DFT results

Formula  System  Theory  Remark  Fermi level, counted upwards from the conduction band minimum, at which the ion takes two electrons and parts into a neutral O vacancy and a distant ion (charge +1) [eV]
F on O's site in amorphous InGaZnO4  at an O site originally bonded to Ga at 1.81 Å, Zn at 2.00 Å, In at 2.10 Å  HSE06 (relaxed in HSE06)  a learned potential made the glass; not checked against measurements; one site in one model  0.32